Calculated properties

| Compound | Space group | System | Method | Remark | Effective mode energy in charge state +1, one-dimensional +1/0 configuration coordinate [meV] | HR factor, q = 0, starting at the q = +1 geometry | Effective mode energy in charge state 0, one-dimensional +1/0 configuration coordinate [meV] | Emission bandwidth at 0 K for electron capture by a center of charge +1 [eV] |
|---|---|---|---|---|---|---|---|---|
| zinc-blende GaAs | F-43m | Zn on Ga's site next to a vacancy of As, net spin 1 μB at charge +1 and 0 μB at charge 0, in a metastable form at charge 0 | HISS | one charge is never the lowest (negative U); one vibration describes it poorly; such values missed their lab check | 10 | 58 | 12 | 0.13 |